First-principles data

With r²SCAN+rVV10, we obtain for Cs2YBiS4 (P2/c) a ρ of 4.89 g/cm^3, an energy relative to competing phases of 0 meV/atom and a cohesive energy Ec of 4.15 eV per atom.

With GGA-PBEsol, we obtain for Rh2Pd5Au6Hg2Cd12 (Cmmm) a ρ of 12.91 g/cm^3 and a DOS at EF of 0.36 per eV per atom.

Calculations on HgGaS2Cl (Cmc21) with G₀W₀@r²SCAN yield a one-shot GW band gap of 2.52 eV.

Calculations on Ba4Au2Sc2HfO8 (C2/m) with r²SCAN yield a magnetic moment of 0.0 μ_B/atom.

With r²SCAN, we obtain for Sc4CO3 (I4/mmm) an E_f of -2.7 eV per atom.

With r²SCAN+U+rVV10, we obtain for the (100) surface of Cu2SO4 (I41/a) a surface energy γ of 0.3 J m-2.

With r²SCAN, we obtain for the (10-11) surface of LaIr2Al9 (P6/mmm) a surface energy γ of 1.2 J m-2.

Calculations on the (010) surface of ordered In0.5Ga1.5GeS (Pc) with r²SCAN yield an ionization energy of 5.2 eV.

Calculations on La3InHf5Se3S10 (C2/m) with r²SCAN yield a magnetic moment of 0.0 μ_B/atom.

Calculations on CsNi27Ge9Te18 (R3m) with r²SCAN+rVV10 yield a bulk modulus of 24 GPa.

With r²SCAN, we obtain for ordered BaZr0.125Ti0.875O3 (I4mm) a ρ of 6.01 g/cm^3, an energy relative to competing phases of 5 meV/atom and a cohesive energy Ec of 6.50 eV per atom.

With HSE, we obtain for ordered Li3Ba0.5Ca1.5PN4 (P21/c) a theoretical smallest direct gap of 2.72 eV and a theoretical Eg (with SOC) of 2.52 eV.

With r²SCAN+U, we obtain for Cs2CrO4 (Pnma) a bulk modulus of 25 GPa.

Calculations on CuTcO4 (P21/c) with HSE yield a theoretical energy band gap of 0.9 eV.

Calculations on Ca2Pd2Sb (Immm) with r²SCAN yield a ρ of 6.11 g/cm^3, an energy relative to competing phases of 27 meV/atom, a cohesive energy Ec of 3.90 eV per atom and a DOS at EF of 0.26 per eV per atom.

Calculations on CoPd (Cmcm) with r²SCAN yield a volume of 13 Å^3/atom.